First-principles data

Crystal, Method, Remark, Result
SiO₂-B₂O₃-Y₂O₃-ZrO₂ glass (molar ratio 65:11.7:11:12.3), r²SCAN+rVV10, a learned potential made the glass, density 3.154 g/cm³; Young's modulus 71.1 GPa; mean coordination of the cations 4.47; mean bond length 1.835 Å; formation energy -3.11 eV/atom
amorphous Ge34Se41.6Te24.4, r²SCAN+D3, a learned potential made the glass, theoretical gap without tail states 1.27 eV
ZnO-GeO₂-WO₃-Al₂O₃ glass (molar ratio 51.3:28.7:17.4:2.6), r²SCAN+rVV10, a learned potential made the glass, density 5.312 g/cm³; Young's modulus 68.8 GPa; mean coordination of the cations 4.47; mean bond length 1.891 Å; formation energy -1.88 eV/atom
Ge₅₀In₂₀S₃₀ glass, r²SCAN with HSE06's shift, "a learned potential made the glass; this method failed a lab check: Tauc gap, between like materials", theoretical Tauc gap 0.461 eV
Te₅₀Ge₄₃Se₇ glass, r²SCAN+rVV10, a learned potential made the glass, density 5.385 g/cm³; Young's modulus 26.0 GPa; mean coordination 2.84; mean bond length 2.690 Å; formation energy 0.0388 eV/atom
amorphous Zn65Ge25W10 oxide, r²SCAN+rVV10, a learned potential made the glass, density 5.418 g/cm³; Young's modulus 76.2 GPa; mean coordination of the cations 4.34; mean bond length 1.914 Å; formation energy -1.76 eV/atom
amorphous Ge42Sb26Se32, r²SCAN with HSE06's shift, a learned potential made the glass, refractive index at 1550 nm 4.589
Si₀.₈B₀.₁₂Al₀.₀₈O₀.₃N₁.₀₇ glass, r²SCAN with HSE06's shift, a learned potential made the glass, theoretical Tauc gap 4.54 eV; refractive index at 633 nm 1.944
amorphous Si41Te59, r²SCAN, a learned potential made the glass, static dielectric constant 11.8
glassy Ni₅₀W₂₄Ir₁₄B₁₂, r²SCAN, a learned potential made the glass, density 14.14 g/cm³; mean coordination 11.9; mean bond length 2.545 Å; formation energy 0.0204 eV/atom
Al₀.₃₉Si₀.₃₅B₀.₂₆O₁.₃₉N₀.₁₉ glass, r²SCAN+rVV10, a learned potential made the glass, density 2.518 g/cm³; Young's modulus 92.4 GPa; mean coordination of the cations 3.83; mean bond length 1.655 Å; formation energy -2.68 eV/atom
SiO₂-B₂O₃-P₂O₅ glass (molar ratio 66.7:24.7:8.7), r²SCAN, a learned potential made the glass, static dielectric constant 3.82
SiO₂-Y₂O₃-Al₂O₃ glass (molar ratio 78:17.1:4.9), r²SCAN+rVV10, a learned potential made the glass, density 3.183 g/cm³; Young's modulus 83.4 GPa; mean coordination of the cations 4.66; mean bond length 1.896 Å; formation energy -3.22 eV/atom
amorphous Ge25Se55Te20, r²SCAN with HSE06's shift, a learned potential made the glass, refractive index at 1550 nm 2.705
Se₄₅Sb₄₀Te₁₅ glass, r²SCAN with HSE06's shift, a learned potential made the glass, refractive index at 1550 nm 3.790
Te₇₀Ag₂₁Se₉ glass, r²SCAN with HSE06's shift, a learned potential made the glass, refractive index at 1550 nm 5.414